First-principles data

With DFT-HSE06, we obtain for Sr6SbP5 in No. 157 (lattice fixed to that of Ca6SbP5) an average nearest-neighbor distance ⟨d_NN⟩ of 2.643 angstrom and an average distance from the Sr site to its 6 nearest neighbors of 3.003 angstrom.
With DFT-r2SCAN, we obtain for ordered Cs2AuAs0.5P0.5 in No. 38 (uniaxial ε_[100] = -2.4%, ε_⊥ = 0) a CBM effective mass of 0.39 m0.